Simulation summary

Crystal  System  Method  Remark  Equilibrium defect charge at EF − EV = 0, referenced to the 4H-SiC valence band [e]  q at EF = E_CBM (4H-SiC) [e]
Si vacancy with added 3 H near the interface of nitrided SiO2 on 4H-SiC(11-20)  4H-SiC side, 2.2 Å from interface no. 1  r²SCAN  one site in one model; shallow levels aren't counted  0.00  -1